DFT results

ωB97M-V//ωB97X-D3(BJ) gives gaseous VCl2(NiPr2) (name: dichloro(diisopropylamido)vanadium) (remark: not checked against measurements; a ground state's spin is unsure) an AIE (cation rearranges) of 7.89 eV.

r2SCAN+rVV10//rev-vdW-DF2 predicts that adsorbed RuOF₄ on Ru(0001) with preadsorbed CO at 7.9 per nm² (slab area 1.02 × 10⁻¹⁴ cm² per cell) (remark: the same calculation in rev-vdW-DF2 missed its lab check on clean surfaces) has an Ead (negative = bound) of -4.68 eV and an adsorption energy difference from the bare surface (positive if weaker) of 0.73 eV.